Computed values

We ran DFT (r2SCAN) on B on Si's site next to P on Si's site in alpha-quartz SiO2 (P3221) (charge +1, C1 symmetry, atom: the defect's B, with 4 O as neighbours) and found that its largest principal self-force constant with all other atoms frozen is 21.1 eV/Å², its middle eigenvalue of the on-site force-constant matrix with all other atoms held fixed is 19.9 eV/Å² and its minimum principal value of the onsite force-constant tensor Φii (all other atoms clamped) is 18.0 eV/Å².
We ran DFT (r2SCAN) on a pair made of an O substitutional on C and an O substitutional on C (O_C–O_C) in 4H-silicon carbide (4H polytype, charge 0, C1 symmetry, atom: the defect's O with the shorter distance to its nearest Si, with 2 Si as neighbours) and found that its largest principal self-force constant with all other atoms frozen is 39.1 eV/Å², its middle eigenvalue of the on-site force-constant matrix with all other atoms held fixed is 13.5 eV/Å² and its minimum principal value of the onsite force-constant tensor Φii (all other atoms clamped) is 5.42 eV/Å².
When interstitial N next to interstitial N in monoclinic HfO2 (P21/c) (charge 0, C1 symmetry, atom: one of the defect's two N, with 1 N and 3 Hf as neighbours) is calculated with DFT (r2SCAN), the largest principal self-force constant with all other atoms frozen is 116.7 eV/Å², the middle eigenvalue of the on-site force-constant matrix with all other atoms held fixed is 15.8 eV/Å² and the minimum principal value of the onsite force-constant tensor Φii (all other atoms clamped) is 5.26 eV/Å².